formula, case, functional, remark, A_iso(⁶³Cu) [MHz]
zincite (OZn), "copper replacing zinc neighboring sulfur replacing oxygen, charge +2, spin 1/2, about C1 symmetry, nucleus: Cu with 2 O at 1.82 Å, 1 S at 2.18 Å and 2 Zn at 2.59 to 2.72 Å, part of the defect and with the most spin", DD-PBE0 on HSE06 geometries, "transition-metal guests' couplings missed their lab check; much of the isotropic part may be the PAW potential's error; the orbital term is left out, and may be large", -91.3